NiGaF6 [P-1] was studied in r2SCANh, where its calculated minimum vertical gap between the valence and conduction bands equals 2.23 eV and its density equals 4.60 g/cm3. K2C2 (dipotassium acetylide) [I41/acd] was studied in HSE, where its calculated minimum vertical gap between the valence and conduction bands equals 4.55 eV. CaBi3O4Cl3 [I4mm] was studied in HSE, where its calculated minimum vertical gap between the valence and conduction bands equals 2.32 eV. Within HSE, CsCu3Se2 [C2/c] is found to have a calculated minimum vertical gap between the valence and conduction bands of 3.17 eV, a density of 4.08 g/cm3 and an E_compound − E_competing phases of 38 meV per atom. In experiments on Li2WO4 (R-3), the optical gap is 4.1 eV (direct allowed Tauc fit, UV-Vis Kubelka-Munk Tauc plot). Li2WO4 (dilithium tungstate) [P2/c] was studied in HSE, where its calculated minimum vertical gap between the valence and conduction bands equals 5.00 eV, its calculated electronic band gap Eg with SOC included equals 4.89 eV, its density equals 5.84 g/cm3 and its E_compound − E_competing phases equals 102 meV per atom. Within r²SCAN, KAgPtF6 [P312] is found to have a calculated minimum vertical gap between the valence and conduction bands of 2.66 eV. Within HSE, Li2ZnO2 [I41/acd] is found to have a calculated minimum vertical gap between the valence and conduction bands of 3.44 eV. Ba4Bi2O [I-42d] was studied in HSE, where its calculated minimum vertical gap between the valence and conduction bands equals 0.34 eV.